DFT results

## SnGe (P6<sub>3</sub>mc, No. 186), (10-10) slab, 11.2 Å layer with hydrogen surface passivation
DFT-r2SCAN results
slab thickness between the outermost non-H nuclei: 8.632 Å
smallest separation between two non-hydrogen atoms: 2.632 Å

## CsAcSSe (R3m, No. 160), (11-20) slab, slab thickness = 4.5 Å
DFT-HSE06 results
theoretical VBM–CBM gap: 3.2 eV

## CuCdAlS3 (Cm), neutral Cd vacancy, 36-atom cell
DFT-HSE06 results
remark: doubtful
net spin magnetization integrated over the cell: 0.250 μ_B
largest atomic spin magnetic moment: 0.033 μ_B

## Ti<sub>3</sub>Cu<sub>2</sub> (I4/mmm, No. 139), (110) slab, slab thickness = 4.3 Å
EAM (force field) results
surface energy γ: 1.5 J/m²